According to HSE06 hybrid DFT, a (001) thin film of Mg₂YNi (about 12 Å thick (on the ordered crystal's own axes)) has an E_vac − E_F of 3.18 eV.

According to HSE12, a (100) film of CaAu2In2 (about 9 Å thick (on the ordered crystal's own axes), with Sn for the outermost In) has a D(E) averaged from about 0.2 eV below to about 0.2 eV above E_F of 0.442 states/eV per atom.

According to DFT (PBEsol), ordered Ga₃.₅Al₃.₅O₆F (P-1, no. 2) (middle pair) (remark: doubtful) has a pair interaction energy E_int (negative values indicate attraction) of -0.103 eV.

At the r2SCAN meta-GGA level, a neutral Rh vacancy in MgLaRh4 (F-43m) (24-atom cell, from the pure elements) shows a defect formation energy of 1.40 eV.